Calculated properties

Calculations on zinc-blende Ge0.5Si0.5 with r2SCAN+rVV10 yield a magnetic moment of 0.00 μB per atom.

With r²SCAN, we obtain for Sr2OI2 (Ibam) a magnetic moment of 0.00 μB per atom.

With r2SCANh, we obtain for trigonal V2Sc4O9 (P-3c1) (remark: the magnetic order is undecided) a magnetic moment of 0.27 μB per atom.

Calculations on Al4C2SeS (Pc) with r²SCAN yield a magnetic moment of 0.00 μB per atom.

Calculations on cubic BeRh2Ge (Fm-3m) with r2SCAN+rVV10 yield a magnetic moment of 0.00 μB per atom.

Calculations on CaZn2O3 (Imm2) with r²SCAN yield a magnetic moment of 0.00 μB per atom.

Calculations on triclinic CdAg2SiTe3Se (P1) with r2SCAN+rVV10 yield a magnetic moment of 0.00 μB per atom.

Calculations on triclinic ordered CaZr0.5Ti0.5SiO5 (P-1) with r²SCAN yield a magnetic moment of 0.00 μB per atom.

Calculations on hexagonal MnTaGe (P-62m) with r²SCAN (remark: the magnetic order is undecided) yield a magnetic moment of 0.27 μB per atom.

With r²SCAN, we obtain for monoclinic Th2C2Se (C2/c) a magnetic moment of 0.00 μB per atom.

With r²SCAN, we obtain for cubic K2LiAlF6 (Fm-3m) a magnetic moment of 0.00 μB per atom.

With r²SCAN, we obtain for Chevrel phase Mo6CaS8 a magnetic moment of 0.00 μB per atom.

Calculations on L12 trinickel aluminide with revTPSS yield a magnetic moment of 0.20 μB per atom. As measured, it has a saturation moment per atom of 0.0575 μB (L12).

Calculations on trigonal GeTe3 (P3m1) with rev-vdW-DF2 yield a magnetic moment of 0.00 μB per atom.

With r²SCAN, we obtain for monoclinic BiSO4F (C2/m) a magnetic moment of 0.00 μB per atom.

Calculations on orthorhombic rubidium metaarsenite (RbAsO2) (Pbcm) with r2SCAN+rVV10 yield a magnetic moment of 0.00 μB per atom.

Calculations on orthorhombic Al2Ba3N4 (Pnna) with r²SCAN yield a magnetic moment of 0.00 μB per atom.

With r2SCANh, we obtain for orthorhombic Sn3Ba4O10 (Cmce) a magnetic moment of 0.00 μB per atom.

Calculations on tetragonal Al2Ba2NaH11 (I4/mmm) with r²SCAN yield a magnetic moment of 0.00 μB per atom.

Calculations on Rb2NiO2 (I4/mmm) with r2SCAN+U yield a magnetic moment of 0.00 μB per atom.

With r²SCAN, we obtain for orthorhombic BiAuK2 (Cmcm) a magnetic moment of 0.00 μB per atom.

Calculations on hexagonal Pb3HgZr5 (P6_3/mcm) with r²SCAN yield a magnetic moment of 0.00 μB per atom.

Calculations on Li5IrZn2 (Pbam) with r²SCAN yield a magnetic moment of 0.00 μB per atom.

Calculations on C15 ScAl2 (Fd-3m) with r²SCAN yield a magnetic moment of 0.00 μB per atom.